DFT results

| Crystal | Space group | Case | experimental value | Functional | Remark | Result |
|---|---|---|---|---|---|---|
| zinc blende Al0.67Sc0.33N with Gd on 2.08% of the cation sites | - | stress-free, one quasi-random Al31Sc16GdN48 cell | - | PBEsol | not checked against measurements | a-axis lattice constant 4.551 Å |
| Ga₀.₇₅Sc₀.₂₅N in the flat-layer P6_3/mmc-type hexagonal structure (planarity imposed), 12.5% of cation sites occupied by Lu | - | zero external stress, random alloy modelled by one Ga₃₀Sc₁₂Lu₆N₄₈ SQS | - | LDA | not checked against measurements | a-axis lattice constant 3.459 Å; cell parameter c 4.536 Å |
| polar orthorhombic (Pca21) HfO2 with Lu on 12.5% of the cation sites and compensating vacancies on 3.12% of the O sites | - | stress-free, one quasi-random Hf28Lu4O62 cell | - | HSE06 | not checked against measurements | a-axis lattice constant 5.247 Å; unit-cell edge b 5.064 Å; cell parameter c 5.112 Å |
| polar orthorhombic (Pca21) HfO₂ with Mn on 6.25% of the cation sites and compensating vacancies on 3.12% of the O sites | - | zero external stress, random alloy modelled by one Hf₃₀Mn₂O₆₂ SQS | - | PBEsol | not checked against measurements | a-axis lattice constant 5.220 Å; unit-cell edge b 5.010 Å; cell parameter c 5.068 Å |
| polar orthorhombic (Pca21) HfO2 with Al on 6.25% of the cation sites and compensating vacancies on 1.56% of the O sites | - | (001) film at -3% biaxial strain, one quasi-random Hf30Al2O63 cell | - | r2SCAN+rVV10 | not checked against measurements | a-axis lattice constant 5.066 Å; unit-cell edge b 4.848 Å; cell parameter c 5.129 Å |
| CaTl₃ | Pm3̄m | - | a = 4.79 Å (L1_2) | RPBE | - | cell parameter a 4.991 Å |
| wurtzite Al₀.₉₂₆Ca₀.₀₃₇Hf₀.₀₃₇N, 180° domain wall, (101̄0) wall plane | - | zigzag inversion domain boundary (IDB*), single random configuration of 216 sites | - | r2SCAN+rVV10 | - | a-axis lattice parameter (single domain) 3.147 Å; c (single domain) 5.011 Å |
| rock salt-type AlN:Ca,Zr (8.33% Ca, 8.33% Zr, relative to all cations) | - | zero external stress, random alloy modelled by one Al₄₀Ca₄Zr₄N₄₈ SQS | - | r2SCAN+rVV10 | not checked against measurements | a-axis lattice constant 4.181 Å |